{"compound": "clean TiN(100) surface", "system": "surface Ti atom (bonded to 5 N, and to Cl of the adsorbate; level with the adsorbate-free surface's top heavy atom) beside reacted SiMe3Cl (split into C3H9Si (on N and Ti) and Cl (on Ti)), at a coverage of 0.86/nm²", "method": "PBEsol ΔSCF on r2SCAN+rVV10 geometries", "remark": "its lab check passed, but had no case like this; its calibration, in a metal, may not carry over; other products may be lower", "Ti 2p3/2 XPS peak position on a Fermi-referenced binding-energy scale calibrated with one measured line [eV]": 455.10}